compound; symmetry; theory; result
NiPd5Cu4; P4/mmm; r2SCAN meta-GGA; "mean Bader basin volume (Ni) 10.6 Å³; mean Bader basin volume (Pd) 15.5 Å³; mean Bader basin volume (Cu) 10.9 Å³"
Gd6BiO12; R-3; r2SCAN meta-GGA; "mean Bader basin volume (Gd) 14.5 Å³; mean Bader basin volume (Bi) 13.0 Å³; mean Bader basin volume (O) 14.6 Å³"
TaMo3; P21/m; r2SCAN meta-GGA; "mean Bader basin volume (Ta) 15.1 Å³; mean Bader basin volume (Mo) 16.5 Å³"
LaMg2GaGe; I4mm; r2SCAN meta-GGA; "mean Bader basin volume (La) 25.2 Å³; mean Bader basin volume (Mg) 7.4 Å³; mean Bader basin volume (Ga) 36.2 Å³; mean Bader basin volume (Ge) 36.7 Å³"
Nb5In2; C2/m; r2SCAN meta-GGA; "mean Bader basin volume (Nb) 18.1 Å³; mean Bader basin volume (In) 21.2 Å³"
SrSn2Se4; Cmcm; r2SCAN+rVV10; "mean Bader basin volume (Sr) 20.0 Å³; mean Bader basin volume (Sn) 19.6 Å³; mean Bader basin volume (Se) 32.4 Å³"
La2PtZn; Amm2; r2SCAN meta-GGA; "mean Bader basin volume (La) 25.0 Å³; mean Bader basin volume (Pt) 31.6 Å³; mean Bader basin volume (Zn) 23.8 Å³"
V2O2(AsO4); P212121; r2SCAN+U; "mean Bader basin volume (V) 7.5 Å³; mean Bader basin volume (As) 7.5 Å³; mean Bader basin volume (O) 12.8 Å³"
CaCu2AlS4; I-42m; r2SCAN meta-GGA; "mean Bader basin volume (Ca) 13.6 Å³; mean Bader basin volume (Cu) 13.9 Å³; mean Bader basin volume (Al) 4.9 Å³; mean Bader basin volume (S) 26.0 Å³"
ordered Sr0.5Ca0.5H2; Pnma; r2SCAN meta-GGA; "mean Bader basin volume (Sr) 18.3 Å³; mean Bader basin volume (Ca) 13.9 Å³; mean Bader basin volume (H) 11.9 Å³"
Rb3Cd2MnF9; P-3m1; r2SCAN+U; "mean Bader basin volume (Rb) 24.8 Å³; mean Bader basin volume (Cd) 13.7 Å³; mean Bader basin volume (Mn) 9.6 Å³; mean Bader basin volume (F) 15.2 Å³"
bismuth selenochloride; Pnma; r2SCAN+rVV10; "mean Bader basin volume (Bi) 23.4 Å³; mean Bader basin volume (Se) 29.8 Å³; mean Bader basin volume (Cl) 26.5 Å³"
Rh3CuB2; C2/m; r2SCAN meta-GGA; "mean Bader basin volume (Rh) 14.1 Å³; mean Bader basin volume (Cu) 10.9 Å³; mean Bader basin volume (B) 6.2 Å³"
BaGa2H2; P-3m1; r2SCAN meta-GGA; "mean Bader basin volume (Ba) 25.7 Å³; mean Bader basin volume (Ga) 22.4 Å³; mean Bader basin volume (H) 8.6 Å³"
LuZrGe4; Amm2; r2SCAN meta-GGA; "mean Bader basin volume (Lu) 14.6 Å³; mean Bader basin volume (Zr) 14.7 Å³; mean Bader basin volume (Ge) 21.3 Å³"
K2Ge(OH)6; R-3; r2SCAN meta-GGA; "mean Bader basin volume (K) 18.0 Å³; mean Bader basin volume (Ge) 6.2 Å³; mean Bader basin volume (O) 15.2 Å³; mean Bader basin volume (H) 2.0 Å³"
CaMgSe2; R-3m; r2SCAN meta-GGA; "mean Bader basin volume (Ca) 13.5 Å³; mean Bader basin volume (Mg) 6.3 Å³; mean Bader basin volume (Se) 36.5 Å³"
K8SrPo6; I-42m; r2SCAN+rVV10; "mean Bader basin volume (K) 23.7 Å³; mean Bader basin volume (Sr) 25.4 Å³; mean Bader basin volume (Po) 64.6 Å³"
barium tetrafluorostannate; Cmcm; r2SCAN meta-GGA; "mean Bader basin volume (Ba) 24.6 Å³; mean Bader basin volume (Sn) 28.1 Å³; mean Bader basin volume (F) 17.1 Å³"
CrNi2Pt; P4/mmm; r2SCAN meta-GGA; "mean Bader basin volume (Cr) 9.7 Å³; mean Bader basin volume (Ni) 11.1 Å³; mean Bader basin volume (Pt) 17.7 Å³"
RbK2PuI8; P-1; r2SCAN+U; "mean Bader basin volume (Rb) 34.2 Å³; mean Bader basin volume (K) 23.3 Å³; mean Bader basin volume (Pu) 21.5 Å³; mean Bader basin volume (I) 52.9 Å³"
CsTl(SO4)2; P-3; r2SCAN meta-GGA; "mean Bader basin volume (Cs) 36.5 Å³; mean Bader basin volume (Tl) 15.1 Å³; mean Bader basin volume (S) 3.6 Å³; mean Bader basin volume (O) 16.3 Å³"
CoPd2Pt; P4mm; r2SCAN meta-GGA; "mean Bader basin volume (Co) 10.1 Å³; mean Bader basin volume (Pd) 15.0 Å³; mean Bader basin volume (Pt) 16.4 Å³"
Ba2Zn5In; Cmcm; r2SCAN meta-GGA; "mean Bader basin volume (Ba) 27.9 Å³; mean Bader basin volume (Zn) 22.5 Å³; mean Bader basin volume (In) 35.1 Å³"
Pd8AlSn2; Immm; r2SCAN meta-GGA; "mean Bader basin volume (Pd) 17.5 Å³; mean Bader basin volume (Al) 7.5 Å³; mean Bader basin volume (Sn) 15.6 Å³"
TiAlSi; Cmcm; r2SCAN meta-GGA; "mean Bader basin volume (Ti) 10.8 Å³; mean Bader basin volume (Al) 15.0 Å³; mean Bader basin volume (Si) 18.9 Å³"
Cs3IBr2; P-3m1; r2SCAN+rVV10; "mean Bader basin volume (Cs) 41.5 Å³; mean Bader basin volume (I) 62.9 Å³; mean Bader basin volume (Br) 49.1 Å³"
Tl2PbHgCl6; R3; r2SCAN+rVV10; "mean Bader basin volume (Tl) 34.0 Å³; mean Bader basin volume (Pb) 23.5 Å³; mean Bader basin volume (Hg) 19.6 Å³; mean Bader basin volume (Cl) 31.6 Å³"
Cs3Ba2PaS6; C2/m; r2SCAN+rVV10; "mean Bader basin volume (Cs) 39.2 Å³; mean Bader basin volume (Ba) 27.9 Å³; mean Bader basin volume (Pa) 19.1 Å³; mean Bader basin volume (S) 35.4 Å³"
Zr23S32; P1; r2SCAN meta-GGA; "mean Bader basin volume (Zr) 13.5 Å³; mean Bader basin volume (S) 25.2 Å³"
calcium selenogallate; I422; r2SCAN+rVV10; "mean Bader basin volume (Ca) 15.1 Å³; mean Bader basin volume (Ga) 13.2 Å³; mean Bader basin volume (Se) 32.8 Å³"
C4H10AuO2PSe2; Iba2; r2SCAN+rVV10; "mean Bader basin volume (Au) 26.1 Å³; mean Bader basin volume (H) 6.7 Å³; mean Bader basin volume (C) 8.9 Å³; mean Bader basin volume (P) 9.1 Å³; mean Bader basin volume (O) 14.3 Å³; mean Bader basin volume (Se) 33.5 Å³"